Computed values

According to HSE06, C_O with added H near the a-HfO₂/a-In₃GaZn₂O₈ interface (in the amorphous In₃GaZn₂O₈, 2.5 Å away from interface 1) (remark: one site in one model; shallow levels aren't counted; the passivant doesn't stay bonded at the defect; includes a wider rearrangement of the stack; its depth differs with its charge) has an equilibrium trap charge state with E_F at E_v of a-In₃GaZn₂O₈ of 7 e and a stable charge q with the Fermi energy at the amorphous In₃GaZn₂O₈ conduction-band edge of 5 e.
According to HISS, substitutional zinc (Zn_Al) near the interface in an amorphous Al₂O₃-on-In₃GaZn₂O₈ stack, both layers amorphous (5-coordinated site (all O) in amorphous Al₂O₃, 5.2 Å away from interface 1) (remark: one site in one model; shallow levels aren't counted) has an equilibrium trap charge state with E_F at E_v of a-In₃GaZn₂O₈ of 0.00 e and a stable charge q with the Fermi energy at the amorphous In₃GaZn₂O₈ conduction-band edge of -1 e.